Calculated properties

1. Ga_Ni defect 4.2 Å beneath the Al/Ni-terminated (110) surface of NiAl: rev-vdW-DF2 height of Ga relative to the top atomic plane of the clean surface -4.07 Å, off-center displacement of Ga 0.09 Å, d_min(Ga–Al) 2.58 Å, d_min(Ga–Ni) 2.77 Å, Ga Bader charge -1.07 e, maximum displacement of the host atoms 0.18 Å
2. substitutional Ga on the Rh site 0.5 Å below the Si-terminated (011) surface of MnP-type RhSi, axes b < a < c, Ga relaxes off the site: rev-vdW-DF2 height of Ga relative to the top atomic plane of the clean surface 0.62 Å, off-center displacement of Ga 1.26 Å, d_min(Ga–Si) 2.58 Å, d_min(Ga–Rh) 2.62 Å, Ga Bader charge 0.32 e, maximum displacement of the host atoms 0.21 Å